Within DFT-r2SCAN, CaIr2B2 (space group Fddd) is found to have a total magnetic moment per atom of 0.00 μ_B/atom.

Within r2SCAN+D4, calcite-type AlBO3 (space group R-3c) is found to have a formation energy per atom of -3.00 eV/atom.

Within r2SCAN+D3, ScTeI (space group Pmmn) is found to have a formation energy per atom of -1.44 eV/atom.

FeNi₆Ga (space group Fm3̄m) was studied in DFT-PBE, where its calculated Eg equals 0.00 eV.